Computed values

With PET-OMat-S (machine-learned potential), we obtain for CuZnGaS3 in Cm an incompressibility of 72 GPa.
With PBEsol, we obtain for Al_Zn in Sr3CoZnO6 in R-3c (1 in 4) a DOS within ~0.4 eV of EF of 0.355 states/eV per atom and a largest single-site spin moment (m_max) of 0.624 Bohr magnetons.
Calculations on BaPb2Zr3O9 in C2 with r²SCAN yield an excess enthalpy over a mechanical mixture of Amm2 PbZrO3 and Amm2 BaZrO3 of 2.628 meV/atom.
Calculations on Lu_Pt (site 2 of 3) in tetragonal Pt3Al in P4/mbm (1 in 24) with PBEsol yield a DOS within ~0.4 eV of EF of 0.440 states/eV per atom.
Calculations on the (100) surface of YMoO3 in Pnma (11.8 Å film) with PBEsol (remark: not the ground state) yield a DOS within ~0.2 eV of EF of 0.520 states/eV per atom and a largest single-site spin moment (m_max) of 0.000 Bohr magnetons.
With PBEsol, we obtain for the AuZn5 (010) surface in P21/m (4.0 Å film) a DOS within ~0.2 eV of EF of 0.438 states/eV per atom.
Calculations on KLiS in P4/nmm with HSE06 yield a calculated lowest direct bandgap of 4.183 eV.
With PET-OMAD-S (machine-learned potential), we obtain for the IrAl3 (001) surface in Cmcm (12.7 Å film) a surface energy per unit area of 1.9 J/m^2.